First-principles data

ordered ZnS0.5Se0.5 in I-42d, -1% biaxial strain in the (110) plane; DFT (LDA); calculated lowest direct band-gap energy E_dir: 1.405 eV
rock-salt GaN in Fm-3m, +4.5% biaxial strain in the (110) plane; HISS; calculated lowest direct band-gap energy E_dir: 4.063 eV; strain energy E_s: 67.31 meV per atom; ⟨σ_∥⟩ (tension positive): 24.47 GPa [observed: unstrained GaN (P63mc): band gap 3.4 eV (bulk)]
cesium strontium magnesium sulfide (Cs2SrMg2S4) in C2/m, +1.6% biaxial strain in the (001) plane; PBEsol+D3(BJ); calculated lowest direct band-gap energy E_dir: 2.716 eV
ordered InSe0.5S0.5 in Cm; HSE06+D3(BJ); calculated lowest direct band-gap energy E_dir: 2.173 eV